1. NiO8ICl (space group R3): DFT (LDA) (remark: doubtful) mean electron mass 4.92 electron masses
2. Sb$_{2}$Se$_{2}$Te (space group R$\bar{3}$m), two-dimensional structure, 2-layer stack: WC mean electron mass 0.09 electron masses